At the DFT (PBEsol) level, tetragonal Ta<sub>3</sub>Pt<sub>4</sub> (I4/mmm) shows a lowest optical phonon at the zone centre (negative if imaginary) of 71.61 cm⁻¹. According to DFT (PBEsol), tetragonal ordered LaP<sub>0.2</sub>Sb<sub>0.8</sub> (I4/mmm) has a density of states within about 0.4 eV of the Fermi level of 0.213 states/eV per atom. According to GW (G0W0 from r2SCAN), the (001) face of α-cristobalite BeF<sub>2</sub> (d<sub>slab</sub> = 9.9 Å) (remark: doubtful) has a calculated band gap of 12.4 eV. At the DFT (PBEsol) level, the (110) face of tetragonal TiAgAl<sub>2</sub> (P4mm) (d<sub>slab</sub> = 8.4 Å) shows a surface energy of 1.4 J/m². At the r2SCAN meta-GGA level, tetragonal Sc<sub>4</sub>Ge<sub>2</sub>O (I4/mmm) shows a volume of 18 Å³ per atom. At the r2SCAN+D3(BJ) level, Va<sub>Ti</sub>[0] (site 3 of 3) in orthorhombic Ti<sub>3</sub>GaC (Cmmm) (30-atom supercell) shows a density of states within about 0.4 eV of the Fermi level of 0.639 states/eV per atom. According to DFT-LDA, the (10-10) surface of Ca2Mg3Ag (P63/mmc) (15.8 Å film) (remark: doubtful: it includes the strain energy of another functional's geometry) has a surface energy of 0.8 J/m². According to AM05, Va<sub>Pd</sub>[0] (next to 2 Ca, 2 Nb and 8 Pd) in tetragonal CaNbPd<sub>6</sub> (P4/mmm) (32-atom supercell) (remark: doubtful) has a density of states within about 0.4 eV of the Fermi level of 0.418 states/eV per atom. According to HSE06 hybrid DFT, N<sub>O</sub> in rhombohedral Sr<sub>2</sub>CuO<sub>2</sub>Cl (R-3m) (on 1 of 8 sublattice sites) (remark: doubtful: the run may have ended in a false, metastable or unconverged electronic or spin state) has a calculated widest gap near the Fermi level of 2.007 eV and a calculated gap between filled and empty levels of 1.260 eV. At the r2SCAN meta-GGA level, Sb<sub>Pd</sub> in Pd (on 1 of 27 sublattice sites) shows a density of states within about 0.4 eV of the Fermi level of 1.454 states/eV per atom. At the HSE06 hybrid DFT level, Sr2HfTiO6 (C2/m) shows a lattice constant a of 9.760 Å, a lattice constant b of 5.647 Å and a lattice constant c of 5.668 Å. According to r2SCAN meta-GGA, Sb<sub>Si</sub> in tetragonal NbNi<sub>9</sub>Si<sub>2</sub> (P4/mmm) (on 1 of 8 sublattice sites) has a lattice constant a of 3.563 Å, a lattice constant c of 10.54 Å, a mean distance from the doped site to its 12 nearest neighbours of 2.571 Å and a change in volume per atom of 1.703 %. According to MACE-MPA-0+D3(BJ) (machine-learned potential), a neutral Se-on-S antisite (site 3 of 5) in Ga8Se3S5 (P3m1) (48-atom cell, from the pure elements) has a defect formation energy of 0.2 eV. At the r2SCAN meta-GGA level, Ag<sub>Cu</sub> in hexagonal YbCuSb (P6<sub>3</sub>/mmc) (on 1 of 8 sublattice sites) shows a substitution energy of 0.2 eV. According to SCAN+rVV10, tetragonal BaCrS<sub>2</sub> (P4/nmm) has a largest spin moment on one atom of 3.527 μB. At the HSE06 hybrid DFT level, Sb substituting for Se (site 1 of 2) in a sheet of ReSeTe (1 in 12) shows a calculated widest gap near the Fermi level of 1.254 eV and a calculated gap between filled and empty levels of 0.000 eV. According to DFT (PBEsol), CaMnNiP₂(100) (I4̄m2) (t_film = 7.5 Å) has a work function of 4.0 eV. According to DFT (PBEsol), In substituting for Hg in CdHgZn2Se4 (Pmm2) (1 in 4) has a substitution energy of 0.1 eV. According to DFT (PBEsol), the (11-20) surface of Ca2Au2AsSb (P3m1) (4.5 Å film) has a surface energy of 0.8 J/m². According to r2SCAN meta-GGA, trigonal Mn<sub>2</sub>Fe<sub>5</sub>Co (P3m1) has a density of states within about 0.4 eV of the Fermi level of 1.236 states/eV per atom. According to r2SCAN meta-GGA, ZrGe (Cmcm) has a calculated band gap of 0.0 eV. Experimentally, ZrGe (Pnma) has a band gap of 0 eV (metallic, no gap). According to HSE06 hybrid DFT, La<sub>Y</sub> (next to 2 Al, 10 Y and 1 Zn) in triclinic Y<sub>8</sub>ZnAl<sub>2</sub> (P-1) (on 1 of 24 sublattice sites) (remark: doubtful: it includes the strain energy of another functional's geometry) has a substitution energy of 0.1 eV. At the DFT (PBEsol) level, monoclinic Mg<sub>4</sub>Mn<sub>3</sub>CdS<sub>4</sub>Te<sub>4</sub> (Cm) shows a volume of 27 Å³ per atom. At the optB88-vdW level, Al<sub>As</sub>[0] (site 6 of 6) in monoclinic GaAl<sub>2</sub>As<sub>3</sub> (Pm) (24-atom supercell) (remark: doubtful) shows a net spin moment of the cell of 0.001 μB.